First-principles data

Calculations on c-[C(CH)CHCHCHCH]* + O* → c-[C(C)CHCHCHCH]* + OH* on Rh(100) with RPBE//rev-vdW-DF2 (remark: not checked against measurements) yield a reaction energy at infinite separation of the adsorbed species of -0.17 eV.